Ca4SnTe5 in I4/mmm was studied in DSH, where its calculated energy gap equals 1.11 eV.
Within B1WC, ordered Ga0.75Al0.25P0.25Sb0.75 in Cm is found to have a calculated energy gap of 0.78 eV.
Within GW (G0W0@r2SCAN), MgCN2 in R-3m (+0.5% axial strain in the [0001] direction) is found to have a calculated energy gap of 6.47 eV.
Cs2PoBrCl5 in I4mm was studied in r2SCAN, where its calculated energy gap equals 3.41 eV.